[r2SCAN+rVV10] non-polar orthorhombic (Pbcn) HfO2 with Fe on 18.8% of the cation sites and compensating vacancies on 4.69% of the O sites, stress-free, one quasi-random Hf26Fe6O61 cell: mean Bader charge of Fe = 1.84 e, mean Bader charge of Hf = 2.73 e, mean Bader charge of O = -1.34 e